Simulation summary

formula  space group  case  theory  remark  mean outward shift of the defect site's first shell of neighbours [Å]  largest shift of a host atom [Å]
monoclinic YSc$_{5}$InN$_{7}$  Cm  neutral N monovacancy (site 6 of 7), 28-site supercell  r²SCAN  -  0.045  0.132
Cd4ZnSSe4  R3m  neutral S-on-Se antisite (site 1 of 4), 30-atom cell  r²SCAN  -  -0.085  0.108
ScMo3Fe8  P3m1  neutral Mo vacancy (next to 12 Fe, 3 Mo and 1 Sc), 36-atom cell  r²SCAN  doubtful  -0.009  0.109
tetragonal Fe$_{2}$Ge$_{3}$  P$\bar{4}$c2  neutral Ge monovacancy (4-fold site), 40-site supercell  r²SCAN  doubtful: the cells may be in different spin or electronic states, so their differences needn't come from the stated change  -0.015  0.459
La3Pt2Si4  C2/m  neutral Pt-on-Si antisite (next to 2 Pt and 1 Si), 27-atom cell  r²SCAN  -  0.162  0.169
Ba3Rh2O7  I4/mmm  neutral Rh vacancy, 24-atom cell  r²SCAN  -  0.171  0.338
cubic K$_{2}$TaSnO$_{6}$  Fm$\bar{3}$m  neutral K monovacancy, 30-site supercell  r²SCAN  -  0.025  0.049
tetragonal TiSi$_{4}$C$_{5}$  I$\bar{4}$  neutral Si-on-C antisite (next to 3 Si and 1 Ti), 40-site supercell  HSE  -  0.326  0.638
YPdAuAg  I-4m2  neutral Y-on-Ag antisite, 32-atom cell  r²SCAN  -  0.038  0.135
tetragonal Mg$_{2}$AuAg  P4/mmm  neutral Au monovacancy, 32-site supercell  r²SCAN  -  -0.015  0.042
B3N2P  C222  neutral N-on-P antisite, 24-atom cell  r²SCAN  -  -0.197  0.232
tetragonal MgZr$_{2}$Pd$_{9}$  P4/mmm  neutral Mg-on-Pd antisite (site 2 of 4), 24-site supercell  r²SCAN  -  0.035  0.149
tetragonal CaTi$_{2}$Ir$_{2}$  I4/mmm  neutral Ca-on-Ti antisite, 25-site supercell  r²SCAN  -  0.200  0.210
triclinic ScSbSeTe$_{2}$  P1  neutral Te-on-Sb antisite (site 2 of 3), 30-site supercell  r2SCAN+D3(BJ)  -  0.024  0.120
monoclinic Ta$_{6}$WC$_{7}$  C2/m  neutral C monovacancy (site 3 of 4), 56-site supercell  r²SCAN  -  0.030  0.131
LiEuPSe4  Ama2  neutral P vacancy, 28-atom cell  GGA-PBEsol  -  0.043  1.389
cubic CaZnSn  F$\bar{4}$3m  neutral Ca-on-Sn antisite, 24-site supercell  r²SCAN  -  0.041  0.097
NaCd2GaO4  I-42m  neutral Na vacancy, 40-atom cell  r²SCAN  -  0.176  0.177
tetragonal MnCo$_{5}$Ni$_{2}$  P4/mmm  neutral Ni monovacancy (next to 12 Co), 32-site supercell  r²SCAN  -  -0.045  0.049
monoclinic ordered Cd$_{0.875}$Hg$_{0.125}$Se$_{0.875}$Te$_{0.125}$  Cm  neutral Cd monovacancy (site 1 of 7), 32-site supercell  r²SCAN  -  -0.184  0.359
Pd3AgCu2  P-3m1  neutral Pd vacancy (next to 3 Ag, 3 Cu and 6 Pd), 54-atom cell  r²SCAN  -  -0.043  0.078
tetragonal Ba$_{4}$Sr$_{5}$Ir  I4/mmm  neutral Ba monovacancy, 30-site supercell  r²SCAN  -  -0.042  0.169
orthorhombic NiCo$_{2}$O$_{4}$  Imma  neutral Co-on-Ni antisite, 28-site supercell  r²SCAN  -  -0.051  0.123
orthorhombic Si$_{5}$C  Cmc2$_{1}$  neutral Si monovacancy (site 5 of 5), 60-site supercell  r²SCAN  -  -0.298  0.510